Calculations on vacancy-assisted Zr migration in cubic nickel monoaluminide (Pm-3m, no. 221) (replacing aluminum, with an aluminum-site vacancy as its partner) with DFT (r2SCAN) (remark: this method missed its lab check; an upper bound) yield an activation energy of diffusion at a fixed vacancy concentration of 1.73 eV.